Simulation summary

1. Mo₅As₄ (I4/m), (110)-oriented surface: PET-MAD non-dissociative H₂ adsorption energy for structures optimised and evaluated with a machine-learning interatomic potential -0.43 eV
2. Tl₃Mo₁₅Se₁₉ (P2₁/m), (001)-oriented surface: PET-MAD non-dissociative H₂ adsorption energy for structures optimised and evaluated with a machine-learning interatomic potential -0.21 eV
3. HfCuGe (I4/mmm), (112)-oriented surface: PET-MAD non-dissociative H₂ adsorption energy for structures optimised and evaluated with a machine-learning interatomic potential -0.38 eV
4. WRu₇ (P-6m2), (0001)-oriented surface: PET-MAD non-dissociative H₂ adsorption energy for structures optimised and evaluated with a machine-learning interatomic potential -0.09 eV
5. BaCu₃O₄ (Cmmm), (001)-oriented surface: PET-MAD non-dissociative H₂ adsorption energy for structures optimised and evaluated with a machine-learning interatomic potential -0.11 eV